{"formula": "AlGa3NP5Sc2", "sg": "P31m", "xc": "r²SCAN+rVV10", "remark": "doubtful: it includes the strain energy of another functional's geometry", "mixing enthalpy with respect to P31m Ga3Sc2AlN6 and P31m Ga3Sc2AlP6 [meV atom⁻¹]": 156.5}